Computed values

| Formula | Space group | System | Theory | Remark | Result |
|---|---|---|---|---|---|
| Ta | No. 229 | interstitial oxygen, p(O2) = 1 bar, compound formation neglected | RPBE on rescaled r2SCAN geometries | the same calculation in r2SCAN missed its lab check on heats of solution; beyond the dilute limit, so only a formal value | log10 of the solubility in O atoms per host atom (100 °C) 39.8; log10 of the solubility in O atoms per host atom (400 °C) 20.2; log10 of the solubility in O atoms per host atom (800 °C) 11.2 |
| B19 RhMo | - | - | TASK | not checked against measurements; the lattice has imaginary phonons at 295 K in one or more functionals | Fermi surface area summed over both spins 49.0 Å⁻²; mean Fermi velocity 6.70 ×10⁵ m/s; density of states at the Fermi level 0.706 states/(eV atom) |
| TaN | No. 187 | free-standing (0001) slab, 1.3 nm thick,, 9-atomic-layer slab, Ta termination on both surfaces, 300 K, current ∥ [1-100] | PBEsol on rescaled r2SCAN geometries | not checked against measurements; functionals differ widely on its moments | ballistic conductance per width (Fermi level shifted by -0.2 eV) 10.2 G₀/nm; ballistic conductance per width (Fermi level shifted by -0.1 eV) 9.78 G₀/nm; ballistic conductance per width (Fermi level shifted by +0.1 eV) 7.18 G₀/nm; ballistic conductance per width (Fermi level shifted by +0.2 eV) 5.90 G₀/nm |
| MoCl* → Mo* + Cl* on Si-terminated tetragonal MoSi2(112) with 12.1 preadsorbed O atoms per nm² | - | supercell area of 1.24 nm² | harmonic transition-state theory on rev-vdW-DF2 | this method missed its lab check on clean surfaces' barriers; the surface itself rearranges; the layer rearranges into a higher form than its reference, and a lower one may exist; an adsorbed atom has sunk below the surface; the layer has a lower arrangement that the search missed; the saddle has no imaginary mode on a rigid slab; may include a further rebuilding of the surface | log10 of the forward rate constant in s⁻¹ (200 °C) 11.3; log10 of the forward rate constant in s⁻¹ (300 °C) 11.6; log10 of the forward rate constant in s⁻¹ (400 °C) 11.7; log10 of the backward rate constant in s⁻¹ (300 °C, per site at unit coverages) 5.0 |
| formation of the NH2⁺/RhF2⁻ ion pair in electron collisions with free RhF2(NH2) molecules | - | - | CCSD(T)//ωB97X-D3(BJ) | not checked against measurements; a ground state's spin is unsure | thermochemical threshold energy at 0 K 10.36 eV |
| clean (0001) facet of Co | - | reaction MoO2Cl2 → MoO2Cl* + Cl* at a full inhibitor layer of ethanol (bound by EtOH → C2H5O* + ½ H2; 5.4 per nm²), surface cell area 1.47 nm² | r2SCAN+rVV10 | not checked against measurements; from a constrained structure, not a true saddle; the inhibitors move aside, over an unknown barrier; the top may be a constrained point on the way into the layer | transition-state energy (relative to the separated reactants) -0.66 eV |
| gas-phase reaction MoCl4 + SiH4 → MoHCl3 + SiH3Cl | - | - | transition-state theory on ωB97M(2)//PBE0-D3(BJ) | not checked against measurements; oxidative addition wasn't searched | log10 of the rate per molecule in s⁻¹ under 100 Pa of the co-reactant (200 °C) -7.5; log10 of the rate per molecule in s⁻¹ under 100 Pa of the co-reactant (300 °C) -5.6; log10 of the rate per molecule in s⁻¹ under 100 Pa of the co-reactant (400 °C) -4.2 |
| AlMe2Cl adsorbed on bare tetragonal W2N(001), of the β-Mo2N type | - | 0.68 intact molecules per nm² | rev-vdW-DF2 | the surface is metastable, as it has a lower form | shortest bond from adsorbate Al to surface W 2.60 Å |
| one Ta-for-Al substitution 1.1 Å deep in Al3Ta(110) with Al termination | - | - | rev-vdW-DF2 | this method missed its lab check on pure metals | substitution energy (Ta taken from solid Ta, Al returned to solid Al) 0.90 eV; segregation energy (from the like site 4.0 Å deep, negative if this site is favored) -0.02 eV |
| hydroxylated monoclinic HfO2(-111) with terminal and bridging OH densities of 2.3 and 2.3 nm⁻² respectively | - | band of the O-H stretch of hydrogen-bonded OH bonded to two Hf (the lower in wavenumber of 2 such; one mode per cell) at the reacting site before the step (O)2HfCl2* + H2O → (O)2HfCl(OH)* + HCl (earlier: HfCl4 binds at O-H and loses Cl as HCl, then the grafted group loses Cl as HCl to another O-H), 1.3 nm² surface cell | rev-vdW-DF2 | such values missed their lab check in r2SCAN+rVV10 | harmonic wavenumber 3032 cm-1 |
| adsorbed Si atom on Lu/Si-terminated LuSi(001) (CrB type) | - | unreconstructed surface | r2SCAN + transition-state theory with r2SCAN vibrations | this method missed its lab check on pure metals' adatoms; this ideal face wouldn't be stable in equilibrium | log10 of the defect's own diffusion coefficient in cm²/s at 300 °C (across [100]) -17.7 |
| P-doped silica glass (PSG, atomic P/Si = 1/8, Si32P4O74 supercell) | - | one H2O molecule, at one cell's limiting aperture, a ring window of 7 Si, 2 P and 9 O atoms, centered 2.13 Å from the closest atom of the undeformed glass, nearest contact H–O 1.72 Å | transition-state theory on r2SCAN+rVV10 | not checked against measurements; the glass is a bond-switching model; uncertain by an order of magnitude or more; a real film may be far more permeable | log10 of the permeability in mol/(m s Pa) (that cell's, dilute gas, 200 °C) -16.1; log10 of the permeability in mol/(m s Pa) (that cell's, dilute gas, 400 °C) -15.8; log10 of the permeability in mol/(m s Pa) (that cell's, dilute gas, 900 °C) -15.5 |
| cerium-doped HfO2, orthorhombic, space group Pbcn (No. 60), 6.25% cation-site doping | - | on a (001) polar-phase template at +2% epitaxial strain, in its own energetically favored orientation, one Hf30Ce2O64 quasirandom configuration | HSE06 on r2SCAN+rVV10 geometries | not checked against measurements | energy relative to the polar Pca21 film 48.8 meV per formula unit |
| a-InGaZnO4 obtained at a quenching rate of 3 K ps⁻¹ | - | O atom (of a hydroxyl; neighbours Zn at 2.00 Å (which has 5 O), Zn at 2.05 Å (4 O), In at 2.21 Å (5 O); H at 1.001 Å; 1.0 Å from the defect) at interstitial H (charge +1; as a hydroxyl; nearest metals Zn at 2.4 Å, Zn at 2.4 Å, In at 2.5 Å, Ga at 2.6 Å and Ga at 2.9 Å) | LAK on r2SCAN geometries | such values missed their lab check; a learned potential made the glass; includes a lasting rearrangement of the glass | quadrupole coupling C_Q of ¹⁷O -4.19 MHz; field-gradient asymmetry η 0.30 |
| β-Si3N4(0001) surface terminated with 6.0 NH2 and 6.0 NH per nm² | - | band of the antisymmetric deformation of CH3 bonded to C (mixed with the umbrella of CH3 bonded to O; antisymmetric deformation of CH3 bonded to O; 5 modes per cell) at the reacting site after the step N-H* + Hf(MeCp)2Me(OMe) → N-Hf(MeCp)2(OMe)* + CH4, 1.5 nm² surface cell | rev-vdW-DF2 | such values missed their lab check in r2SCAN+rVV10; the product may have lower forms | harmonic wavenumber (intensity-weighted mean) 1432 cm-1 |
| the transition state of the gas-phase ligand exchange WF6 + TiCl4 → WClF5 + TiCl3F | - | singlet path, step 1 of 2 | ωB97X-D3(BJ) | - | magnitude of the imaginary frequency 90 cm-1; total Hirshfeld charge on the first reactant's atoms 0.04 e |